Computed values

r²SCAN gives ZnPt5P in P4/mmm a cell volume per atom of 15.0 Å^3/atom.
GFN1-xTB (tight binding) gives SiSn in I-4 (+0.8% biaxial strain in the (001) plane) a cell volume per atom of 26.9 Å^3/atom.
rev-vdW-DF2 predicts that Zr2TiPtSe8 in P2/m (at 1 GPa) has a cell volume per atom of 22.6 Å^3/atom.
PET-OMat-S (machine-learned potential) predicts that AlMo4GeC2 in P-6m2 (+1.2% biaxial strain in the (10-10) plane) has a cell volume per atom of 13.6 Å^3/atom.
r²SCAN gives Pd6CoFe5 in Immm a cell volume per atom of 13.6 Å^3/atom.
SOGGA11 predicts that Ga7N3As3Sb in Imm2 (+1% uniaxial strain along [100]) has a cell volume per atom of 18.0 Å^3/atom.
GGA-PBEsol predicts that Sn2MnMo3C2 in P3m1 has a cell volume per atom of 13.8 Å^3/atom.
r2SCAN+D3(BJ) predicts that W3TaS5Se3 in Cm has a cell volume per atom of 19.3 Å^3/atom.